compound & symmetry & method & field gradient Vzz (Br) [×10²¹ V/m²] & field gradient's asymmetry (Br) & quadrupole coupling size (Br) [MHz] & highest NQR line (Br) [MHz] \\
\hline
Br6 Hg1 Rb4 & R$\bar{3}$c & r2SCAN+rVV10 & 17.9 & 0.15 & 134 & 67.2 \\